When the dissociation of adsorbed SiCl$_2$I$_2$ into adsorbed SiClI$_2$ and adsorbed Cl on the Si-terminated (021) surface of ZrSi$_2$ (c < a < b setting) is calculated with harmonic transition-state theory on RPBE//rev-vdW-DF2 (remark: the path may rise further; only an estimate, as no saddle converged), the base-10 logarithm of the per-site reverse rate constant in s⁻¹ at 300 °C and unit coverages is 0.7 and the log10 of the probability of reaction per surface impingement from the gas at 300 °C is -9.5.
We ran DFT-HSE06 on $\mathrm{Na_{Al}}$ in α-Al$_2$O$_3$ in R$\bar{3}$c, rhombohedral (M$_{tot}$ = 2 μ_B at q = +2, M$_{tot}$ = 3 μ_B at q = +1, metastable state at q = +1) (remark: the spin is unsure; a lower electronic state was found; such energies were too low in their lab check) and found that its E$_{em}$ for electron capture at q = +2 (vertical, if radiative) is 2.78 eV and its E$_{opt}$ (vertical), hole photoionization to the valence band from charge +2 is 5.34 eV.
We ran HSE06 on r²SCAN geometries on a Ga atom (bonded to 4 O; 3.84 Å from the defect) at an O vacancy (charge 0; the missing O was bonded to 1 Ga and 3 Zn; nearest metals Zn at 1.5 Å, Ga at 1.7 Å, Zn at 2.2 Å, Zn at 2.2 Å and Zn at 3.3 Å) in amorphous oxide of Ga and Zn in the atomic ratio 1:2 (remark: such values missed their lab check; a learned potential made the glass) and found that its ⁷¹Ga quadrupole coupling C_Q (eQV_zz/h) is 13.7 MHz.
We ran HSE06-D3(BJ)//r²SCAN+rVV10 on the etch step H2O2(g) → H2O (near the surface, with no covalent bond to it) + O (on the site's neighbour Si and a further Ge), with the surface's Si-Ge parted (the first reaction of H2O2 near the Si-Si back bond of (*Ge)(*GeH)(*Si)SiH) on (100)-oriented Si$_{0.5}$Ge$_{0.5}$ with a 2×1 surface whose dimer atoms each carry one H (near the site: one Si that starts bonded to Si at 2.36, Si at 2.36, Si at 2.39 and Ge at 2.41 Å, 1.22 nm² cell) (remark: its k-points omit Γ, so the gap may be too wide; one random arrangement of the alloy) and found that its calculated thin-slab bandgap (before the etch step, surface states included) is 2.07 eV, its pre-reaction highest occupied energy level of the slab with respect to vacuum is -5.26 eV, its E$_{LUMO}$ (slab, before reaction, vs. vacuum) is -3.19 eV, its calculated thin-slab energy gap at the reaction saddle point, taking surface states into account is 1.48 eV and its calculated gap between the highest occupied and lowest unoccupied levels of the thin slab with adsorbed products, including surface states is 2.13 eV.
We ran detailed balance with unit sticking on r²SCAN+rVV10//rev-vdW-DF2 on BH$_2$OC(CF$_3$)(CHC(CF$_3$)(O))/Ir(100) (remark: the same calculation in rev-vdW-DF2 missed its lab check on binding energies; a lower, chelated state may have been missed; some starts fell apart, so it may be short-lived) and found that its log10 k$_{des}$(200 °C) in s⁻¹ is -8.4, its log10 k$_{des}$(300 °C) in s⁻¹ is -3.6 and its log10 k$_{des}$(400 °C) in s⁻¹ is -0.3.
We ran r²SCAN+rVV10 on a single W adatom on W(110) with a 3:1 W:Au mixed surface layer (remark: the added element's arrangement is assumed) and found that its d$_{TS}$(ad–W), shortest, lowest-barrier hop is 2.36 Å, its vertical distance above the clean surface's outermost atom at the saddle of the minimum-barrier hop is 1.27 Å, its Bader charge at the saddle point for the most favorable hop is 0.14 e and its unsigned Hirshfeld spin moment of the adatom in the transition state for the easiest hop is 0.00 μ_B.
When the 180-degree domain wall lying in (010) in ferroelectric Pca21 HfO$_2$ (unflipped tetragonal pattern, half-cell-shifted polar layers, under 0% (a) and +1.5% (b) strain orthogonal to the polar axis) is calculated with HSE06 on r²SCAN+rVV10 geometries (remark: not checked against measurements), the DW motion barrier for a uniform one-step displacement of the whole wall, O confined to its cation tetrahedron is 23.9 mJ/m².
We ran r²SCAN+rVV10//rev-vdW-DF2 on the reaction RuCl2(CO)3* → RuCl2(CO)2* + CO* on Ru(0001) precovered with 13.8 Al per nm² (1.02 nm² cell) (remark: the same calculation in rev-vdW-DF2 missed its lab check on clean surfaces' barriers; an adsorbed state may be short-lived; it may split as it lands; the surface itself rearranges; only an estimate, as no saddle converged) and found that its barrier height from the adsorbed reactant to the transition state is 1.30 eV.
We ran PBEsol on HSE06 geometries on the ($\mathrm{Mg_{C}}$–$\mathrm{Si_{C}}$) defect complex in diamond (C) (charge -1, spin 1/2, about Cs symmetry, nucleus: Si with 4 C at 1.83 to 1.94 Å and 1 Mg at 2.22 Å, part of the defect, 1.94 Å from the atom with the most spin) and found that its spin-up minus spin-down electron count in the atom's Voronoi cell is 0.018 electrons.
We ran DFT (LDA) on a SiGeSeTe monolayer of the SnS structure type whose top side carries Si and Te and whose bottom side carries Ge and Se (polar displacement along the zigzag axis, polar-form lattice) (remark: not checked against measurements; the gap closes, so it's sensitive to the k-mesh) and found that its energy relative to the polar phase is 18.13 meV per 4-atom cell.
We ran rev-vdW-DF2 on bond scission in SiH$_2$Cl$_2$* yielding SiHCl$_2$* + H* on Si-terminated NiSi$_2$(111) after adsorption of an additional 15.6 Si atoms nm⁻² (periodic surface cell of 1.15 square nanometres) and found that its transition-state Si–H bond length for the bond being broken is 1.66 Å, its magnitude of the TS imaginary frequency with the slab atoms held fixed is 222 cm^-1, its transition-state net Bader charge of the adsorbate is -0.34 e and its ZPE difference between transition state and initial state is -0.10 eV.
When the aqueous reaction HCl + Si(OH)3(OGeF3) → Si(OH)4 + GeF3Cl (undissociated molecules at 1 mol/L in pure water, no explicit solvent) is calculated with LC-ωPBE-D3(BJ)/SMD//B3LYP-D4 (remark: checked against only a few measurements), the free energy of reaction ΔG$_r$ (T = 25 °C) is -16.8 kJ/mol.
We ran DFT-HSE06 on W on Si's site in diamond cubic Si in Fd-3m (charge -1, spin 1/2, about D2d symmetry, nucleus: Si with 4 Si at 2.36 Å, 6.66 Å from the atom with the most spin, mean of 8 alike) and found that its spin-up minus spin-down electron count in the atom's Voronoi cell is 0.000 electrons.
When the ($\mathrm{La_{Zr}}$–$\mathrm{La_{Zr}}$) defect complex in baddeleyite (ZrO$_2$) (charge -1, spin 1/2, about C1 symmetry, nucleus: O with 3 Zr at 2.05 to 2.18 Å, 2.84 Å from the atom with the most spin) is calculated with PBEsol on HSE06 geometries (remark: this charge is never the stable one), the ¹⁷O hyperfine coupling (A$_{xx}$ + A$_{yy}$ + A$_{zz}$)/3 is -5.07 MHz, the ¹⁷O dipolar hyperfine coupling T (A∥ = a$_{iso}$ + 2T) is -7.15 MHz, the C$_Q$(¹⁷O) is 1.01 MHz and the spin-up minus spin-down electron count in the atom's Voronoi cell is 0.046 electrons.
We ran rev-vdW-DF2 on N$_2$H$_4$ adsorbed on the (111) face of rhodium with an existing adlayer of 1.9 EtCp/nm² (periodic surface cell of 1.57 square nanometres) and found that its q$_{ads}$ (Bader) is 0.16 e, its adsorption-induced work function change is 0.00 eV and its highest harmonic vibrational frequency of the adsorbate is 3379 cm^-1.
We ran DFT-r2SCAN on vacancy-mediated Zn diffusion in NbSi$_2$ in P6$_2$22, hexagonal (replacing silicon, with a silicon-site vacancy as its partner) and found that its Bader charge of Zn in the lowest-energy configuration is -0.06 e, its magnetic moment of Zn in the lowest-energy state is 0 μ_B, its ΔV$_{rel}$ (ground state) is 1.6 Å³, its shortest Zn-Si distance in the lowest-energy state is 2.51 Å and its shortest Zn-Nb distance in the lowest-energy state is 2.68 Å.
We ran DFT-HSE06 on $\mathrm{Ni_{Ti}}$ in rutile TiO$_2$ (charge -2, spin 1, about D2h symmetry, nucleus: O with 2 Ti at 1.87 Å and 1 Ni at 2.04 Å, 2.04 Å from the atom with the most spin, mean of 2 alike) and found that its ¹⁷O hyperfine coupling (A$_{xx}$ + A$_{yy}$ + A$_{zz}$)/3 is -22.4 MHz, its ¹⁷O dipolar hyperfine coupling T (A∥ = a$_{iso}$ + 2T) is -2.29 MHz, its C$_Q$(¹⁷O) is -1.93 MHz, its asymmetry of the EFG tensor is 0.55, its spin-up minus spin-down electron count in the atom's Voronoi cell is 0.022 electrons and its PAW-sphere s spin population of the atom is 0.005 electrons.
We ran HSE06 ΔSCF on r²SCAN+rVV10 geometries on a Hf atom (in Cl3Hf; bonded to 3 Cl, and to 3 F of the surface) of reacted HfCl4 (split into Cl3Hf (on F and Ga) and Cl (on Ga)) on fluorinated β-Ga$_2$O$_3$(010) with 2.9 terminal F/nm² and 8.7 bridging F/nm² (coverage 0.73 × 10¹⁴ cm⁻²) (remark: its lab check passed, but had no case like this; the surface is metastable, as it has a lower form; its calibration, in a metal, may not carry over; other products may be lower; less sure for a transition metal in a compound) and found that its Hf 4f7/2 binding energy (referenced to the vacuum level of the adsorbate-free surface, calibrated to one measured line) is 24.30 eV.
We ran r²SCAN ΔSCF on r²SCAN+rVV10 geometries on an I atom (bonded to Si) of intact adsorbed SiI4 on bare CoSi2(111), ending in a Si-Co-Si trilayer (coverage 0.91 per nm²) (remark: its lab check passed, but had no case like this; at best metastable, as a reacted form is lower; a charge-transfer final state, so the main line may lie higher) and found that its I 3d5/2 binding energy (referenced to the Fermi level, calibrated to one measured line) is 619.46 eV.
We ran harmonic transition-state theory on r²SCAN+rVV10//rev-vdW-DF2 on the reaction Ru(CO)4* → Ru(CO)3* + CO* on Ru/Si-terminated CsCl-type RuSi(110) precovered with 3.1 N(CH3)2 per nm² (periodic surface cell of 0.97 square nanometres) (remark: the same calculation in rev-vdW-DF2 missed its lab check on clean surfaces' barriers; the surface itself rearranges; may be too fast, as any rise to the separated fragments isn't counted) and found that its log10 k$_{fwd}$ (s⁻¹) at 200 °C is 2.5, its log10 k$_{fwd}$ (s⁻¹) at 300 °C is 4.2, its log10 k$_{fwd}$ (s⁻¹) at 400 °C is 5.4 and its log10 of the reactive sticking coefficient at 300 °C, neglecting site blocking by the layer is 0.0.
We ran r²SCAN+rVV10 on the band of the symmetric C-H stretch of CH3 bonded to C (mixed with the antisymmetric C-H stretch of CH2 bonded to C and N; 3 modes per cell) at the reacting site after the step O-H* + Hf(NEtMe)4 → O-Hf(NEtMe)3* + HNEtMe on α-cristobalite SiO$_2$(101) with a single-silanol density of 4.9 nm⁻² (slab model with a cell area of 1.6 nm²) (remark: such values missed their lab check in r2SCAN+rVV10; the product may have lower forms) and found that its min. harmonic freq. in the band is 3009 cm^-1 and its highest harmonic normal-mode frequency within the band is 3015 cm^-1.
We ran r²SCAN+rVV10 on the clean (110) surface of rutile-phase GeO$_2$ following HBr adsorption to a coverage of 1.9 molecules/nm² (in-plane supercell area: 1.07 nm2) (remark: sensitive to the slab's thickness) and found that its valence band maximum of the slab's upper half relative to vacuum is -7.91 eV and its LUMO level of the upper half of the slab relative to vacuum is -5.10 eV.
We ran HSE06 (partly with r²SCAN force constants) + T-matrix and Boltzmann transport on $\mathrm{F_{i}}$ in 4H-SiC (4H host, 1×10²⁰ defects per cm³ in charge state +1, single-mode RTA at 300 K, scattering by free electrons and holes omitted) (remark: the same calculation in r2SCAN missed its lab check on dopants that give free carriers; the defect's scattering is probably a little low; rough, as an atom is too loosely held to be harmonic) and found that its phonon frequency at 50% thermal conductivity accumulation is 3.8 THz and its phonon mean free path ℓ at which the normalised accumulated κ is 50% is 1000 nm.
We ran DFT-r2SCAN on diffusion of the pair of substitutional B and a vacancy on Si sites along the (110) twin boundary in MnP-type NiSi (remark: not checked against measurements; a path might leave an antisite behind) and found that its energy barrier to migration along [001] is 1.35 eV, its energy barrier to migration along [1$\bar{1}$0] is 1.35 eV, its migration barrier along the easiest direction, referenced to bulk is 0.48 eV and its migration barrier in the easiest direction minus the bulk's, plus the segregation energy is -0.53 eV.
When a Zn atom (neighbours O at 1.88, 1.89 and 1.93 Å; nearest metal Ga at 3.07 Å; 2.64 Å from the defect) at an O vacancy (charge +2; the missing O was bonded to 1 In, 1 Ga and 1 Zn; nearest metals Ga at 2.4 Å, In at 2.5 Å, Zn at 2.6 Å, Ga at 2.8 Å and Zn at 3.3 Å) in low-density amorphous InGaZnO$_4$ (5.24 g/cm³) is calculated with DFT-r2SCAN (remark: not checked against measurements; a learned potential made the glass; without the cell's charged background, about 0.2 eV higher per unit of positive charge; with the core hole its sign may differ), the initial-state Zn 1s core-level binding energy shift relative to the Zn average in the defect-free film is 0.88 eV and the initial-state chemical shift of the Zn 1s XPS binding energy from the same atom's defect-free value is 1.05 eV.
We ran HSE06-D3(BJ)//r²SCAN+rVV10 with a CCSD(T) cluster correction on the etch step (*Ge)SiH2(OH) + HF(g) → *GeH + SiH2F(OH)(g) (HF breaking the last Si-Ge back bond) on H-Ge(111) surface with each top Ge atom singly terminated (lateral cell size: 1.25 nm²) (remark: not checked against measurements) and found that its adsorption energy of the pre-reaction complex (negative if exothermic) is -0.36 eV, its reaction energy from separated reactants to separated products is -1.09 eV, its reaction energy from separated reactants to adsorbed products is -1.30 eV and its desorption energy E$_{des}$ of the volatile product is 0.22 eV.
When a single O vacancy near where Al$_2$O$_3$ meets the In-terminated (001) face of InP (0.1 Å into the amorphous Al2O3 from interface 1, the upper cation-terminated (001) face of InP against Al2O3) is calculated with TASK (remark: one site in one model; one charge is only metastable; includes a wider rearrangement of the stack; the same calculation in HSE06 missed its lab check), the +1/0 trap level above the InP valence band edge is -0.10 eV and the -1/-2 trap level above the InP valence band edge is 2.18 eV.
We ran LAK ΔSCF on r²SCAN geometries on an O atom (neighbours Ga at 1.83 Å (which has 4 O), Ga at 1.87 Å (4 O), Zn at 2.00 Å (4 O)) in amorphous oxide of Ga and Zn in the atomic ratio 2:1 (defect-free, melt-quenched sample 5) (remark: not checked against measurements; a learned potential made the glass) and found that its XPS chemical shift ΔE$_b$ of the O 1s level relative to its mean in the defect-free film is 0.17 eV.
We ran r²SCAN+rVV10//rev-vdW-DF2 on the reaction Mo(N(CH3)2)4(g) + 4 N2H4(g) → Mo(s) + 8 HCN(g) + 16 H2(g) + 2 N2(g) (remark: this method missed its lab check, putting depositions too far uphill) and found that its reaction energy (electronic) is 14.23 eV, its reaction free energy at 200 °C with each gas at 1 bar is -3.27 eV, its reaction free energy at 300 °C with each gas at 1 bar is -6.08 eV and its reaction free energy at 400 °C with each gas at 1 bar is -8.93 eV.
When the ($\mathrm{Si_{In}}$–$\mathrm{Zn_{In}}$) defect complex in bixbyite In$_2$O$_3$ (charge 0, C1 symmetry, further mode above the host's phonon bands: the 2nd highest of 2, largest on an O with 3 In as neighbours) is calculated with DFT-r2SCAN (remark: the structure may be metastable in r2SCAN), the vibrational frequency in the harmonic approximation is 673 cm^-1.
We ran HISS on V_Si near the interface of HfO$_2$ over SiO$_2$ on Si(001) (7.2 Å into the Si from interface 1, upper (001) face of Si against SiO$_2$, site bonded to 4 Si, E$_F$ at the Si VBM, vs. Si) (remark: one site in one model; the defect moves or rebonds away from this site; not checked against measurements) and found that its formation energy of the defect with charge q = -1 is 5.46 eV.
When N_O near the a-SiO$_2$/a-InGaZnO$_4$ interface (d = 3.0 Å from interface 1 into a-InGaZnO$_4$, first shell 1 Ga / 1 In / 2 Zn) is calculated with DFT-r2SCAN (remark: one site in one model; one charge is only metastable; the glass itself may hold the carrier; includes a wider rearrangement of the stack; not converged with the cell's size; an unsure charge correction; the same calculation in HSE06 missed its lab check), the thermodynamic charge-state transition energy (+5/+4) measured from the valence band top of amorphous InGaZnO$_4$ is 2.32 eV.